- elementary step CH$_{2}$CCH$_{2}$* + O* → CH$_{2}$CCH* + OH* on Mo(111): harmonic transition-state theory on rev-vdW-DF2 (remark: this method missed its lab check on barriers) log10 of the forward rate constant in s⁻¹ (200 °C, per site at unit coverages) 3.0, log10 of the forward rate constant in s⁻¹ (300 °C, per site at unit coverages) 4.8, log10 of the forward rate constant in s⁻¹ (400 °C, per site at unit coverages) 6.0, log10 of the backward rate constant in s⁻¹ (300 °C, per site at unit coverages) 2.9
- fluorinated α-Al2O3(0001), with 15.3 F per nm², ligand transfer F* + HCOOH → HCOO* + HF, which hands HCOO to a top Al atom (originally bonded to 3 O and 3 F), 1.37 nm² cell: r2SCAN+rVV10 zero-point correction to the adsorption energy before reaction 0.03 eV
- β-phase Si$_{3}$N$_{4}$ (0001) surface with areal densities of 6.0 NH$_{2}$/nm² and 6.0 NH/nm², band of the antisymmetric N-H stretch of weakly hydrogen-bonded NH2 bonded to Si (one mode per cell) at the reacting site after the step N-H* + SiMe3Cl → N-SiMe2Cl* + CH4, simulation cell of 1.5 nm²: HSE06-D3(BJ) (remark: not checked against measurements; the product may have lower forms) infrared intensity (per cell, field normal to the surface) 19 km/mol
- gaseous Nb(NEt2)2, name: bis(diethylamido)niobium: ωB97X-D3(BJ) Hirshfeld charge on the Nb atom 0.31 e, Hirshfeld charge on each diethylamido ligand -0.16 e, Hirshfeld spin population on the Nb atom 2.72, Hirshfeld spin population on each diethylamido ligand 0.14
- bare Ru(0001) slab, O atom (bonded to O, and to Ru of the surface) of intact adsorbed O2, surface coverage 0.99 nm⁻²: PBEsol ΔSCF on r2SCAN+rVV10 geometries (remark: not checked against measurements; at best metastable, as a reacted form is lower) core-level O 1s binding-energy shift (relative to O bonded to 2 H in gaseous H2O, after adding the adsorbate-free surface's work function) -4.22 eV
- intermediate local minimum on the gas-phase silylation path from Ir(CH$_{2}$CHCH$_{2}$)(CO)$_{3}$ + Si$_{2}$H$_{6}$ to Ir(SiH$_{3}$)(CO)$_{3}$ + SiH$_{3}$CH$_{2}$CHCH$_{2}$, singlet state, reacting bonds present: old Ir–C and new Ir–Si only: ωB97X-D3(BJ) Ir-C distance (bond that the reaction breaks) 2.18 Å, Ir-C Mayer bond order (bond that the reaction breaks) 0.79, Si-Si distance (bond that the reaction breaks) 3.10 Å, Si-Si Mayer bond order (bond that the reaction breaks) 0.18, Ir-Si distance (bond that the reaction forms) 2.42 Å, Ir-Si Mayer bond order (bond that the reaction forms) 0.70
- quartz (SiO$_{2}$) in P3$_{2}$21, point defect Be$_{Si}$, charge -2, atom: O with 1 Si at 1.55 Å and 1 Be at 1.64 Å, 1.6 Å from the defect: HSE06 ΔSCF on r2SCAN geometries (remark: such values missed their lab check) core-level O 1s binding-energy shift (relative to the perfect crystal) -4.40 eV
- elementary step Al(C$_{2}$H$_{5}$)Cl* → AlCl* + C$_{2}$H$_{5}$* on θ-CuAl$_{2}$(001) with Al termination: rev-vdW-DF2 (remark: this method puts whole depositions too far uphill) reaction energy (each species adsorbed separately) 0.28 eV
- Si0.5Ge0.5(100)-(2×1), with one Cl on each dimer atom, etch step (*Si)GeCl3 → *SiCl + GeCl2(g) (GeCl2 leaving; once the site has reacted with 2 HCl), at the Ge that starts bonded to Cl at 2.15, Cl at 2.16, Cl at 2.16 and Si at 2.45 Å, whose 2.16 Å bond breaks, whose 2.45 Å bond breaks, 1.22 nm² cell: RPBE//r2SCAN+rVV10 (remark: not checked against measurements; includes the strain of a crowded layer; may include the relief of strain in an etched pit; one random arrangement of the alloy) reaction energy (to the adsorbed products, before desorption) -1.04 eV
- gas-phase reaction CH2CCCCH2 → CH2CCCCH + H: CCSD(T)//PBE0-D3(BJ) reaction enthalpy at 298 K 337.7 kJ/mol
- monoclinic Ga$_{2}$O$_{3}$, point defect V$_{Ga}$, Ga site surrounded by 4 O atoms averaging 1.84 Å away, m$_{tot}$(q = -2) = 1 μB, m$_{tot}$(q = -3) = 0 μB, q = -3 not in its ground-state configuration: DFT (r2SCAN) (remark: one charge is never the lowest (negative U); such barriers missed their lab check, and real ones can be far lower) classical capture barrier from the configuration-coordinate curves (electron capture at charge -2) 0.03 eV, Marcus capture barrier (electron capture at charge -2) 0.08 eV
- hexagonal SiC in P6$_{3}$mc, boron occupying the carbon site at a fault with the (4,1) stacking sequence on the (0001) plane, polytype 4H, Zhdanov numbers along the outward normal of the Si face, net charge -1: r2SCAN (VASP) Bader charge of B (on the site nearest the fault plane) -2.6 e, shortest B-Si distance (on the site nearest the fault plane) 1.903 Å, displacement of B off its site (on the site nearest the fault plane) 0.00 Å, Bader charge of B (far from the fault) -2.6 e, shortest B-Si distance (far from the fault) 1.905 Å, displacement of B off its site (far from the fault) 0.01 Å
- the gas-phase dissociative ionization e⁻ + Ru(allyl)I(CO)2 → Ru(allyl)I(CO)⁺ + CO + 2 e⁻: B2GP-PLYP-D3(BJ)//ωB97X-D3(BJ) (remark: not checked against measurements) thermochemical threshold energy at 0 K 9.44 eV
- Cd-doped polar orthorhombic ZrO$_{2}$ (Pca2₁) with Cd on 3.12% of cation sites and charge-compensating vacancies on 1.56% of O sites, zero pressure, one Zr$_{31}$CdO$_{63}$ SQS: hybrid DFT (HSE06) (remark: not checked against measurements) mean optical permittivity 4.65
- Bi-doped polar orthorhombic Hf$_{0.5}$Zr$_{0.5}$O$_{2}$ (Pca2₁) with Bi on 18.8% of cation sites and charge-compensating vacancies on 4.69% of O sites, unstressed, one Hf$_{13}$Zr$_{13}$Bi$_{6}$O$_{61}$ special quasi-random structure, single-domain, long axis labelled 1, positive 3 along the polarization relative to the fluorite parent phase: DFT (r2SCAN) (remark: not checked against measurements) piezoelectric constant d33,f of a clamped film (along c) 0.04 pm/V
- orthorhombic NiZrSb in Pnma, r2SCAN cell and atomic positions, with c > a > b: DFT (PBEsol) product ρλ of resistivity and mean free path (constant mean free path, along a) 15.5 ×10⁻¹⁶ Ω m², product ρλ of resistivity and mean free path (constant mean free path, along b) 24.5 ×10⁻¹⁶ Ω m², product ρλ of resistivity and mean free path (constant mean free path, along c) 29.3 ×10⁻¹⁶ Ω m², product ρλ of resistivity and mean free path (constant mean free path, from the conductivity's mean over directions) 21.5 ×10⁻¹⁶ Ω m²